DFT results

Measurements on BeO (P63mc) find a band gap of 10.6 eV. With r2SCAN0, we obtain for BeO (F-43m) a calculated band gap of 10.03 eV.
With MACE-MPA-0 (machine-learned potential), we obtain for Ba4BiTeSBr (I-4m2) a lowest optical phonon at the zone centre (negative if imaginary) of 33.86 cm⁻¹.